Task: estimate the PBE0@PBE result for an ultrathin sheet of GeSiP2 (space group Cm) (2-layer).
Answer: electron affinity 3.4 eV

Q: What does rev-vdW-DF2 give for an ultrathin sheet of Sb2Se2Te (space group R3m) (1-layer) (remark: doubtful)?
A: The electron affinity is 5.0 eV.

Q: What does PBE give for the (11-20) surface of ZnGeN2 (space group R3m) (6.4 Å film)?
A: The electron affinity is 4.9 eV.

Measurements on GaP (cubic, F-43m) find an electron affinity of 4 eV.
Task: estimate the PBEsol result for 2H-gallium monophosphide (10-10) (slab thickness = 6.6 Å).
Answer: electron affinity 3.9 eV

Q: What does PBE give for the (100) surface of rutile GeO2 (space group P42/mnm) (4.4 Å film)?
A: The electron affinity is 6.2 eV.

Q: What does PBE+D3(BJ) give for the (010) surface of GeSi2N4 (space group P21/m) (7.4 Å film)?
A: The electron affinity is 4.7 eV.

Measurements on SnO2 (P42/mnm) find an electron affinity of 4.8 eV.
Task: estimate the HSE06 result for rutile tin(IV) oxide (100) (slab thickness = 9.5 Å).
Answer: electron affinity 6.2 eV

Task: estimate the LDA result for an ultrathin sheet of BiSbSeTe2 (space group R3m) (3-layer) (remark: doubtful).
Answer: electron affinity 4.8 eV